DFT results

| formula | symmetry | system | functional | calculated bandgap energy [eV] |
|---|---|---|---|---|
| Al<sub>3</sub>In<sub>3</sub>P<sub>4</sub>As<sub>2</sub> | Cm | -0.8% biaxial strain in the (010) plane | HSE06@PBE | 2.21 |
| Sc3In2Al3N8 | C2/m | +1.12% shear strain between [100] and [010] | PBEsol | 1.16 |